## rhombohedral Ga15PbSb15Sn [R3m]
HSE06 hybrid DFT results
theoretical band gap: 0.57 eV

## Li3Ti3Mo4Si4N16 [P2/m]
r2SCAN meta-GGA results
volume: 9.9 Å³ per atom

## hexagonal Al11KO17 [P6_3/mmc]
HSE06 hybrid DFT results
theoretical band gap: 6.73 eV

## monoclinic Nd2O12Te3 [C2/c]
r2SCAN meta-GGA results
bulk modulus: 84 GPa

## rhombohedral CeSb2Sc [R-3m]
r2SCAN meta-GGA results
volume: 29.6 Å³ per atom

## monoclinic Bi17GdSb6Se36 [Pm]
HSE06 hybrid DFT results
theoretical band gap: 1.16 eV

## orthorhombic GeIr2O6 [Cmmm]
r2SCAN meta-GGA results
volume: 10.3 Å³ per atom

## gamma-FeLiO2 [I4_1/amd], ion: O, by: vacancy, directions: 1
a search for hops corrected in HSE06 (with a learned potential, which alone relaxed some or all structures) results
remark: here with no correction for the supercell's size
migration barrier for O by vacancies along the easiest path, by HSE06: 0.61 eV

## (AsH3)(H2S)3(As4S4)4 [P1]
r2SCAN+rVV10 results
volume: 22.5 Å³ per atom

## triclinic GeHg10S8Se4Tc (11-1) surface [P1]
r2SCAN+rVV10 results
surface energy: 0.29 J/m²

## monoclinic Ba3BiO5 [Cm]
r2SCAN+rVV10 results
formation energy: -2.40 eV per atom

## ZnAl2SiN4 [Pmc21], (010) surface
r2SCAN meta-GGA results
remark: may be polar
surface energy: 2.68 J/m²